Simulation summary

otherwise chlorine-covered silicon (001)-(2×1) surface, reaction GeH4(g) → GeH3* + H* (dissociative adsorption) at the two atoms of one dimer (bare Si and bare Si), 2.36 nm² cell
functional: transition-state theory on rev-vdW-DF2//r²SCAN+rVV10
remark: r2SCAN+rVV10 missed its lab check on barriers
log10 of the rate constant in s⁻¹ from the adsorbed state at 800 °C: 11.0
log10 of the rate constant in s⁻¹ from the adsorbed state at 1000 °C: 11.2

H-covered Si(001)-2×1, reaction Ge (second layer) + Si (top layer) → Ge (top layer) + Si (second layer) (direct exchange between the top two layers; the two bonded atoms swap places directly, with no adatom or vacancy to help), 2.36 nm² cell
functional: transition-state theory on HSE06-D3(BJ)//r²SCAN+rVV10
remark: not checked against measurements; a bare dimer is flat rather than buckled in some state; a higher saddle may lie on the way
log10 of the rate coefficient for crossing the barrier, in s⁻¹, at 400 °C: -12.9
log10 of the rate coefficient for crossing the barrier, in s⁻¹, at 600 °C: -6.6
log10 of the rate coefficient for crossing the barrier, in s⁻¹, at 800 °C: -2.6
log10 of the rate coefficient for crossing the barrier, in s⁻¹, at 1000 °C: 0.1

amorphous SiO2 with 4.1 OH per nm², reaction O-H* + O-TaCl4* → (O)2TaCl3* + HCl (later ligand exchange; following O-H* + TaCl5 → O-TaCl4* + HCl; the grafted Ta is bonded to one O and one OH of the surface), 1.45 nm² cell
functional: transition-state theory on RPBE//r²SCAN+rVV10
remark: r2SCAN+rVV10 missed its lab check on barriers; a higher saddle may lie on the way; one patch of a glass that a learned potential made; the products lie above the transition state; the saddle may be that of another motion
log10 of the rate coefficient for crossing the barrier, in s⁻¹, at 100 °C: 9.3
log10 of the rate coefficient for crossing the barrier, in s⁻¹, at 200 °C: 10.0
log10 of the rate coefficient for crossing the barrier, in s⁻¹, at 300 °C: 10.5
log10 of the rate coefficient for crossing the barrier, in s⁻¹, at 400 °C: 10.8

β-Si₃N₄(0001) bearing 6.0 NH₂ groups and 6.0 NH groups per nm², reaction Hf-N-H* + WF6 → Hf-N-WF5* + HF (next cycle's ligand exchange; following N-H* + HfCl4 → N-HfCl3* + HCl and then N-HfCl3* + NH3 → N-HfCl2(NH2)* + HCl and then N-HfCl2(NH2)* + NH3 → N-HfCl(NH2)2* + HCl and then N-HfCl(NH2)2* + NH3 → N-Hf(NH2)3* + HCl; the grafted Hf is bonded to one N and two NH2 of the surface), 1.50 nm² cell
functional: transition-state theory on r²SCAN+rVV10
remark: this method missed its lab check on barriers; other bonds change too
log k (base 10, s⁻¹) relative to an intermediate as the starting state, T = 100 °C: 1.1
log k (base 10, s⁻¹) relative to an intermediate as the starting state, T = 200 °C: 3.7
log k (base 10, s⁻¹) relative to an intermediate as the starting state, T = 300 °C: 5.4
log k (base 10, s⁻¹) relative to an intermediate as the starting state, T = 400 °C: 6.6